{"formula": "Pt2Se3Te", "sg": "No. 12", "case": "2D slab, 1 ML", "xc": "HSE06 hybrid DFT", "remark": "doubtful: this k-mesh is coarse for a metal", "conduction band minimum below the vacuum level [eV]": 4.14}
{"formula": "Bi2Sb4S4Te5", "sg": "No. 8", "case": "2D slab, 2L", "xc": "r²SCAN+rVV10", "conduction band minimum below the vacuum level [eV]": 4.63}
{"formula": "CdGa4Sb4S(11-20)", "sg": "No. 160", "case": "8.6 Å thick", "xc": "r2SCAN meta-GGA", "conduction band minimum below the vacuum level [eV]": 3.87}
{"formula": "CsBeF3(100)", "sg": "No. 19", "case": "9.6 Å thick", "xc": "HSE06 hybrid DFT", "conduction band minimum below the vacuum level [eV]": 0.58}
{"formula": "U2N2Te", "sg": "I4/mmm", "case": "(101) surface, 11.0 Å film", "xc": "HSE06 hybrid DFT", "remark": "doubtful", "conduction band minimum below the vacuum level [eV]": 1.63}
{"formula": "Ba2MgBi2(110)", "sg": "No. 36", "case": "19.2 Å thick", "xc": "rev-vdW-DF2", "conduction band minimum below the vacuum level [eV]": 2.60}
{"formula": "YAgS2", "sg": "C2/m", "case": "(110) surface, 11.5 Å film", "xc": "TASK", "conduction band minimum below the vacuum level [eV]": 2.26}
{"formula": "SrBe2N2", "sg": "I4/mcm", "case": "(100) surface, 8.4 Å film", "xc": "TASK", "conduction band minimum below the vacuum level [eV]": 1.34}
{"formula": "In3Ga2P5(100)", "sg": "No. 5", "case": "18.0 Å thick", "xc": "DFT-LDA", "conduction band minimum below the vacuum level [eV]": 3.71}
{"formula": "MgZn3Se3Te(11-20)", "sg": "No. 156", "case": "10.3 Å thick", "xc": "r2SCAN meta-GGA", "conduction band minimum below the vacuum level [eV]": 3.43}
{"formula": "CoSb2O3Br2", "case": "S-on-O substitution (S_O) (site 2 of 2) in a sheet, 1/12 substitution", "xc": "r²SCAN+rVV10", "remark": "not the ground state; doubtful", "conduction band minimum below the vacuum level [eV]": 4.17}
{"formula": "Ga2Si2O7(010)", "sg": "No. 14", "case": "14.1 Å thick", "xc": "BEEF-vdW", "conduction band minimum below the vacuum level [eV]": 5.19}
{"formula": "In2ZrCl6(001)", "sg": "No. 12", "case": "11.5 Å thick", "xc": "SOGGA", "conduction band minimum below the vacuum level [eV]": 4.13}
{"formula": "Ga5P4Sb(100)", "sg": "No. 82", "case": "17.6 Å thick", "xc": "r²SCAN+D3(BJ)", "conduction band minimum below the vacuum level [eV]": 3.54}
{"formula": "SnPtS2Te2(110)", "sg": "No. 44", "case": "10.8 Å thick", "xc": "HSE06 hybrid DFT", "conduction band minimum below the vacuum level [eV]": 4.83}
{"formula": "MgCdS2(100)", "sg": "No. 115", "case": "14.2 Å thick", "xc": "r2SCAN meta-GGA", "conduction band minimum below the vacuum level [eV]": 3.77}
{"formula": "HfSnPtSe6", "case": "neutral Hf antisite on the Sn site (Hf_Sn) in a sheet, 36-site supercell", "xc": "HSE06 hybrid DFT", "conduction band minimum below the vacuum level [eV]": 4.65}
{"formula": "HgZnSeTe", "sg": "P3m1", "case": "(11-20) surface, 4.3 Å film", "xc": "HSE06 hybrid DFT", "conduction band minimum below the vacuum level [eV]": 3.36}
{"formula": "CsHgFCl2(010)", "sg": "No. 11", "case": "9.0 Å thick", "xc": "optB88-vdW", "remark": "doubtful: the cells may differ in a second way, such as a distortion that only some of them made, so their differences needn't come from the stated change", "conduction band minimum below the vacuum level [eV]": 3.66}
{"formula": "YSO(110)", "sg": "No. 64", "case": "7.7 Å thick", "xc": "HISS+SOC", "conduction band minimum below the vacuum level [eV]": 1.89}
{"formula": "Sn5HgSe6", "sg": "C2/m", "case": "(010) surface, 12.5 Å film", "xc": "optPBE-vdW", "conduction band minimum below the vacuum level [eV]": 4.15}
{"formula": "InSbSe2(10-10)", "sg": "No. 166", "case": "12.0 Å thick", "xc": "TASK", "conduction band minimum below the vacuum level [eV]": 3.76}
{"formula": "δ-gallium selenide", "sg": "No. 186", "case": "2D slab, 1 ML", "xc": "HSE06@PBE", "conduction band minimum below the vacuum level [eV]": 3.33, "observed": "GaSe (phase not stated): electron affinity = 3.35 eV"}
{"formula": "Mg3Sn5O8", "sg": "Cmm2", "case": "sheet, 1 layer", "xc": "HSE06+D3", "remark": "doubtful", "conduction band minimum below the vacuum level [eV]": 2.62}